DFT results

Compound; Case; Functional; Remark; I 3d5/2 BE (vs. E_F, one-point calibration to experiment) [eV]
bare Cu(111) slab; I atom (bonded to C, and to 3 Cu of the surface) of intact adsorbed CF3I, coverage = 1.14/nm2; PBEsol ΔSCF on r2SCAN+rVV10 geometries; its lab check passed, but had no case like this; 620.19